Computed values

| compound | case | method | remark | result |
|---|---|---|---|---|
| the reaction CHNH2* → CNH2* + H* on Si-terminated IrSi(011) (axes b < a < c) | - | rev-vdW-DF2 | not checked against measurements | reaction energy (each species adsorbed separately) 0.20 eV |
| bare tetragonal W2N(001), of the β-Mo2N type | reaction aniline → C6H6N* + H* (by C-H scission, on the surface's metal atoms), in-plane cell area 1.46 nm² | r2SCAN+rVV10 | not checked against measurements; the slab has a lower form | reaction energy (from the separated reactants to the adsorbed products, with the surface annealed) -3.86 eV |
| amorphous SiO2 with 4.1 OH/nm² | reaction [C4H9O3P]H* + HfI4 → [C4H9O3P]HfI3* + HI at a full inhibitor layer of butylphosphonic acid (bound by BuPO3H2 + OH* → PC4H10O3* + H2O; 3.4 per nm²), in-plane cell area 1.45 nm² | r2SCAN+rVV10 | not checked against measurements; a chelated product may be lower; one patch of a glass that a learned potential made; the slab has a lower form | reaction energy (from the separated reactants to the adsorbed products) -1.64 eV; reaction energy (from the separated reactants to the separated products) -1.08 eV |
| bare molybdenum(110) | reaction [C6H17N2Si]* + Mo(NtBu)2(NMe2)2 → NMe2* + [C6H17N2Si]Mo(NtBu)2(NMe2)* (Mo(NtBu)2(NMe2)2 = bis(tert-butylimido)bis(dimethylamido)molybdenum) at a full inhibitor layer of bis(dimethylamino)dimethylsilane (bound by SiMe2(NMe2)2 → SiC6H17N2* + ½ H2; 2.0 per nm²), in-plane cell area 1.54 nm² | r2SCAN+rVV10 | not checked against measurements | reaction energy (from the separated reactants to the adsorbed products) 0.85 eV |